Simulation summary

Formula & Space group & Theory & Photon energy at which the interband ε$_2$ reaches 1 for the best-conducting or the mean polarization [eV] & Lowest plasmon excitation energy (polarization-averaged or polarized along the best-conducting direction) [eV] \\
\hline
KBr$_2$ & #139 & r²SCAN+rVV10, for the best-conducting or the mean polarisation & 7.04 & 4.41 \\
rock-salt CdTe & Fm-3m & r²SCAN+rVV10, for the best-conducting or the mean polarisation & 1.84 & 0.90 \\
Na$_4$SnSb$_3$ & #25 & r²SCAN+rVV10, for the best-conducting or the mean polarisation & 3.05 & 1.46 \\
Cs$_4$Te$_2$Cl$_3$ & #139 & r²SCAN+rVV10, for the best-conducting or the mean polarisation & 0.39 & 2.77 \\